formula  symmetry  system  functional  remark  result
Sc6Zn2Cd3Si  Amm2  -  HSE06 hybrid DFT  -  calculated energy band gap 0.00 eV
Hf2Si (dihafnium silicide)  I4/mcm  substitutional copper on the hafnium site, 1 in every 16 substituted  HSE06 hybrid DFT  -  ΔE_sub 2.91 eV
BaPtZnIn  R3m  substitutional iron on the platinum site, 1 in every 8 substituted  DFT (PBEsol)  -  density of states within about 0.4 eV of the Fermi energy 0.617 states/eV per atom; spin polarization near the Fermi level -11.99 %; net μ_spin per cell 2.281 μB; maximum local spin moment 2.399 μB
ZrAgAl  Cmcm  -  DFT (PBEsol)  -  calculated energy band gap 0.00 eV
Mo3Pt2Cu3  P-4m2  -  r²SCAN+SOC  -  density of states within about 0.4 eV of the Fermi energy 0.595 states/eV per atom
Bi2TaNbO8  P2  -  mBJ  -  median of the optical transition energies 7.283 eV
Ca2Ga4SnGe  Cmmm  -  OFR2  -  density of states within about 0.4 eV of the Fermi energy 0.434 states/eV per atom
ZrS2Br2  -  substitutional chlorine on the bromine site in a sheet, Cl doping level: 6.25%  HSE06 hybrid DFT  doubtful: the result may have an error that comes from the set-up or the analysis  CBM depth below vacuum 4.31 eV
Ni3Cu3Al2  P3m1  -  DFT-LDA  -  density of states within about 0.4 eV of the Fermi energy 0.829 states/eV per atom; spin polarization near the Fermi level -28.72 %; maximum local spin moment 0.529 μB
Ti2NbRu6Al3  P-3m1  neutral aluminum-on-titanium antisite, 36-atom supercell  r²SCAN+SOC  -  density of states within about 0.4 eV of the Fermi energy 0.630 states/eV per atom
Fr2NaInBr6  Fm-3m  neutral vacancy on the francium sublattice, 30-atom cell, μ_i = μ_i(pure element)  DFT (PBEsol)  -  ΔE_f 4.91 eV
Bi2Sb2STe5  P2/m  -  sX-LDA  -  calculated smallest direct gap 0.285 eV
GeSi11  P31m  substitutional aluminum on the silicon site (site 5 of 5), 1 in every 66 substituted  r2SCAN meta-GGA  doubtful  ΔE_sub 0.63 eV
Ba2PdCu3Sb4  P-4m2  neutral Cu vacancy (4-fold site), 30-atom cell  r2SCAN meta-GGA  -  average nearest-neighbor outward relaxation at the defect site 0.091 angstrom; maximum host-atom displacement 0.137 angstrom
Sc3TaNb2C6  C2/m  (010) surface, 4.8 Å thick film  vdW-DF2  doubtful: it includes the strain energy of another functional's geometry  γ_surf 2.85 J/m²
Li2PtH6 (lithium hexahydridoplatinate(IV))  Fm-3m  (111) surface, 7.6 Å thick film  TASK  -  E_vac − E_VBM 6.63 eV